Task: estimate the VASP (PBEsol, Makov-Payne) result for 3-fold coordinated VO with a neighboring Ti atom in HfO2 for Δμ(O) = −4.15 eV (remark: Fermi level 2 eV below the conduction edge).
Answer: formation energy 0.591 eV